Computed values

Within r2SCAN+rVV10, Li2UCl6 (space group P-31c) is found to have a V/N of 24 Å^3/atom.

Within r²SCAN, the (1 0 0) facet of C15 HfCr2 (2 Cr termination above Hf) is found to have a work function of 4.1 eV.

Within HSE, the (1 1 -3) facet of Sr2La2Cr3MoO12 (space group C2/m) (4 O termination above O, from the bulk band edges) is found to have an electron affinity (EA) of 3.8 eV.

A complex of a Ge-on-Y substitution and an Y-site vacancy (Ge_{Y}–V_{Y}) in cubic yttrium sesquioxide (space group Ia-3) was studied in HSE (remark: the host may rearrange around Ge_Y–v_Y(+1); the host may rearrange around Ge_Y–v_Y(0)), where its metastable charge-state transition level (1+/0) referenced to the VBM equals 1.86 eV and its metastable charge-state transition level (1+/0) under the CBM equals 3.80 eV.

Within r²SCAN, the (1 1 0) facet of MgSc2O4 (space group Fd-3m) (half a plane of O termination above half a plane of Sc, half a plane of O and MgScO2, from the bulk band edges) is found to have an ionization potential (IP) of 6.6 eV.

Within r2SCAN+rVV10 with HSE06 band edges, a Sb-on-Se substitution (Sb_{Se}) in 2H β-gallium monoselenide is found to have an E_ZPL (electron capture, initial charge 0) of 1.63 eV, a relaxation energy for electron capture in charge state 0 of 0.26 eV, a mean phonon energy E_ph for capture of an electron by the 0 charge state of 18 meV, a S (Huang–Rhys, lower bound) for e⁻ capture at q = 0 of 14.2, a classical electron capture barrier ΔE_b (initial charge 0) of 1.78 eV and a luminescence band maximum for radiative capture of an electron by the defect with charge 0 of 1.37 eV.

Within r²SCAN, the (0 0 1) facet of alpha-dizirconium oxide phosphate (space group C2/m) (ZrO3 termination above OP, from the bulk band edges) is found to have an electron affinity (EA) of 1.8 eV.

The (111) surface of Ba2SrCaSe4 (space group P2/m) (ending in Ba2SrCaSe4 over Ba2SrCaSe4) was studied in r2SCAN+rVV10, where its shift of the outer Ca atoms toward the vacuum, relative to the slab midplane equals -0.23 Å, its shift of the outer Ba atoms toward the vacuum, relative to the slab midplane equals 0.04 Å and its shift of the outer Sr atoms toward the vacuum, relative to the slab midplane equals -0.09 Å.

Within r²SCAN, the (111) surface of beta-brass (CuZn) (space group Pm-3m) (ending in half a plane of Zn over Cu) is found to have a work function of 4.5 eV.

N on O's site next to Y on Ti's site in anatase TiO2 (space group I41/amd) was studied in r²SCAN (remark: N_O–Y_Ti(+4) has rearranged away from the named sites; N_O–Y_Ti(+4) may not be converged; the host may rearrange around N_O–Y_Ti(+4)), where its pair binding energy (positive if bound) for N_{O}••••• + Y_{Ti}′ -> (N_{O}–Y_{Ti})•••• equals 0.42 eV.

Within HSE, a Cl-on-Se substitution (Cl_{Se}) in Mg2P2Se6 (space group R-3) is found to have a charge-state transition level (1+/0) referenced to the VBM of 1.18 eV, a charge-state transition level (1+/0) under the CBM of 1.82 eV, a charge-state transition level (0/1−) referenced to the VBM of 1.28 eV and a charge-state transition level (0/1−) under the CBM of 1.72 eV.

C on O's site next to Y on Zr's site in monoclinic ZrO2 (space group P21/c) was studied in PBE0 (remark: the host may rearrange around C_O(+4)), where its pair binding energy (positive if bound) for C_{O}•••• + Y_{Zr}′ -> (C_{O}–Y_{Zr})••• equals 1.31 eV.

The (211) surface of Ta2O5 (space group Pmma) (ending in half a plane of O over half a plane of O, half a plane of O and O, from the bulk band edges) was studied in HSE, where its electron affinity (EA) equals 6.0 eV. Experiment gives Ta2O5 (phase not stated) an electron affinity of 3.2 eV.

The (101) surface of CaIn (space group I4/mmm) (ending in 2 In over Ca) was studied in r²SCAN, where its mean tensile surface stress (τ_11 + τ_22)/2 equals 0.3 N/m.

Within r²SCAN, the (0 0 1) facet of Sr2Rh5B4 (space group Fmmm) (2 Rh termination above Sr) is found to have a work function of 3.8 eV.

Sb on In's site in In3AlSb4 (space group P-43m) was studied in r2SCAN+rVV10 with HSE06 band edges (remark: further charges may be stable), where its charge-state transition level (2+/1+) referenced to the VBM equals 0.30 eV, its charge-state transition level (2+/1+) under the CBM equals 0.54 eV, its charge-state transition level (1+/0) referenced to the VBM equals 0.65 eV and its charge-state transition level (1+/0) under the CBM equals 0.19 eV.

Within r²SCAN, a self-trapped hole in KBi4F13 (space group I-4) is found to have a self-trapping energy of 1.06 eV, a level position above the VBM of 2.51 eV, a distortion energy E_dist of 1.45 eV and a hopping barrier of 0.33 eV.

Within r²SCAN, the (11-21) facet of W2C (tungsten hemicarbide) (space group P-31m) (C termination above 3 W) is found to have a work function of 4.8 eV. In experiments on W2C (phase not stated), the work function is 3.85 eV (polycrystal, carburised W wire, phase presumed W2C, Richardson constant A = 0.35 A/cm2/K2, thermionic emission).

Within r2SCAN with HSE06 band edges, a Ni-on-Be substitution (Ni_{Be}) in BeSiAsP (space group Cc) is found to have a PL band width W(300 K) for hole capture by the -1 state of 0.22 eV.

Within HSE, the (1-10) surface of FeVO4·H2O (space group P-1) (ending in H (out of H2O) over OH (out of H2O) and O, from the bulk band edges) is found to have an ionization potential (IP) of 8.3 eV.

A Si-site vacancy (V_{Si}) in Bi2Si2O7 (space group C2/m) (in the growth limit that most favours this defect) was studied in r2SCAN with HSE06 band edges, where its defect formation energy with E_F halfway between the VBM and CBM equals 2.73 eV.

Nb vacancy in Nb2Pd3Se8 (space group Pbam) was studied in r2SCAN with HSE06 band edges, where its PL band width W(300 K) for hole capture by the 0 state equals 0.19 eV.

Within HSE, interstitial H in scheelite-type ScVO4 (space group I41/a) is found to have a charge-state transition level (1+/0) referenced to the VBM of 2.39 eV and a charge-state transition level (1+/0) under the CBM of 1.59 eV.

The (001) surface of LaMg2Ni (space group Cmcm) (ending in Mg over LaNi) was studied in r²SCAN, where its shift of the outer Mg atoms toward the vacuum, relative to the slab midplane equals -0.09 Å.